Computed values

compound  symmetry  system  theory  remark  result
cubic BAs  F-43m  Pt migration by the interstitial mechanism, path: the lowest for long-range travel, charge 0  HSE06  not checked against measurements  ΔP$_{min}$, lowest principal value of the transition-state elastic dipole tensor less the orientational average of the ground-state one (P > 0 for expansion) -7.7 eV; second-largest eigenvalue of the migration dipole tensor P$_{sad}$ − ⟨P$_{gs}$⟩, ground state averaged over its orientations, positive sign for dilation 9.7 eV; ΔP$_{max}$, largest principal elastic dipole of the transition state after subtracting the orientation-averaged ground-state dipole (positive for dilatation of the crystal) 13.3 eV
monoclinic hafnium oxide  -  Nb substitutional on Hf neighboring a La substitutional on Hf, charge +2, spin 1, about C1 symmetry, nucleus: Hf with 7 O at 2.00 to 2.42 Å, 7.44 Å from the atom with the most spin  PBEsol on HSE06 geometries  the isotropic part lacks core polarization  isotropic hyperfine coupling constant of ¹⁷⁷Hf -8.35 MHz; ¹⁷⁷Hf anisotropic hyperfine parameter b (A∥ = a + 2b) 0.62 MHz
fluorite calcium fluoride  -  F interstitial neighboring a La substitutional on Ca, in its lowest form at each charge  r2SCAN  the supercell may bias an open shell's anisotropy; not checked against measurements  lowest eigenvalue of the elastic dipole tensor in charge state +1, with the Fermi level at the VBM (positive for lattice expansion) 6.7 eV; middle eigenvalue of the elastic dipole tensor, charge state +1, E$_{F}$ at the valence band maximum (positive for lattice expansion) 9.8 eV; P$_{1}$ in the +1 charge state for E$_{F}$ = E$_{v}$ (elastic dipole principal values ordered P$_{1}$ ≥ P$_{2}$ ≥ P$_{3}$, positive for dilatation of the crystal) 10.5 eV
O2 adsorbed on α-cristobalite SiO2(101) with 4.9 NH2 per nm²  -  coverage 0.61 per nm², intact  r2SCAN+rVV10  the surface is metastable, as it has a lower form  E$_{def}$,surf 0.00 eV; adsorbate deformation energy 0.00 eV; interaction energy of the deformed adsorbate and surface -0.17 eV; adsorption energy contribution from nonlocal vdW correlation -0.10 eV; ΔZPE of adsorption 0.02 eV; highest harmonic wavenumber of the adsorbate 1614 cm^-1
extra Ni atom in H-free amorphous silicon oxycarbide with 9% C  -  charge +2, Fermi level at mid-gap, mean over cells' lowest sites  DD-PBE0 on r2SCAN geometries  not checked against measurements; the glass is a bond-switching model  solution energy relative to a free Ni atom -0.75 eV
rutile GeO2 (P42/mnm) with W on 4.17% of the Ge sites (1.5×10²¹ cm⁻³)  -  periodic array of neutral dopants, at the undoped r2SCAN lattice, site symmetry mmm, no spin-orbit coupling  HSE06 on r2SCAN geometries  not checked against measurements  theoretical E$_{g}$ (undoped host) 3.720 eV
exchange reaction MoO$_{2}$Br$_{2}$(g) + GeH$_{4}$(g) → MoH(O)$_{2}$Br(g) + GeH$_{3}$Br(g)  -  -  ωB97M-V//ωB97X-D3(BJ)  not checked against measurements  ΔH of reaction at 298 K 52.3 kJ mol⁻¹; reaction Gibbs energy Δ$_{r}$G at 100 °C and 1 bar 42.7 kJ mol⁻¹; reaction Gibbs energy Δ$_{r}$G at 200 °C and 1 bar 39.8 kJ mol⁻¹; reaction Gibbs energy Δ$_{r}$G at 300 °C and 1 bar 36.9 kJ mol⁻¹; reaction Gibbs energy Δ$_{r}$G at 400 °C and 1 bar 34.0 kJ mol⁻¹
clean Ir(100) surface  -  recoil ejection of Ir from the surface, kick along the outward normal to the Ir atom, which has 8 Ir-Ir bonds to the surface and is outermost, 1.18 nm² cell at 0 K  r2SCAN molecular dynamics  this method missed its lab check on differences between elements' cohesive energies; from the kinematics of one elastic head-on hit from behind, so not a sputtering threshold  min. He ion impact energy for threshold recoil 107 eV; min. Ne ion impact energy for threshold recoil 24.9 eV; min. Ar ion impact energy for threshold recoil 15.0 eV; min. Kr ion impact energy for threshold recoil 10.1 eV; min. Xe ion impact energy for threshold recoil 8.88 eV; threshold electron energy for knock-on ejection 503 keV
fluorinated bixbyite Y2O3(111), with 3.1 bridging F per nm²  -  C atom (in C2H5S; bonded to 3 H and C) of reacted EtSH (split into C2H5S (on Y) and H (on O)), coverage 0.52 per nm²  HSE06 ΔSCF on r2SCAN+rVV10 geometries  not checked against measurements; other products may be lower  C 1s BE shift referenced to C with 3 H and one C as bonded neighbours in ethanethiol vapour -1.33 eV
aluminum nitride (AlN)  -  Li substitutional on Al neighboring a Ge substitutional on Al, charge +1, spin 1, about C1 symmetry, nucleus: Ge with 4 N at 1.82 to 1.89 Å, part of the defect, 5.01 Å from the atom with the most spin  HSE06  the ground state is unsure; the isotropic part lacks core polarization  smallest-magnitude principal value of the ⁷³Ge hyperfine tensor 0.28 MHz; intermediate-magnitude principal value of the ⁷³Ge hyperfine tensor 0.36 MHz; largest-magnitude principal value of the ⁷³Ge hyperfine tensor 0.41 MHz
p(2×2) asymmetric-dimer phase of bare Ge(100)  -  band of the Ge-Cl stretch of Cl bonded to Ge (one mode per cell) at the reacting site after the step MoO2Cl2 → MoO2Cl* + Cl*, 1.3 nm² cell  rev-vdW-DF2  the product may have lower forms  vibrational frequency in the harmonic approximation 352 cm^-1
single Co atom adsorbed on the Cu(110) surface at a biaxial tensile strain of 1.5%  -  -  r2SCAN+rVV10  -  adatom–Cu bond length (shortest) at the lowest-barrier diffusion transition state 2.32 Å; height h at the TS of the most favorable hop, above the top atom of the clean surface 1.06 Å; QTAIM (Bader) charge at the saddle point of the lowest-barrier hop 0.17 e; magnitude of the adatom's Hirshfeld spin moment at the transition state of the lowest-barrier hop 2.07 Bohr magnetons